Computed values

Q: What does BEEF-vdW give for TiMoC [Pmn21]?
A: The formation energy is -0.5 eV per atom.

Q: What does DFT (LDA) give for BiSbTe3 [C2/m]?
A: The formation energy is -0.1 eV per atom.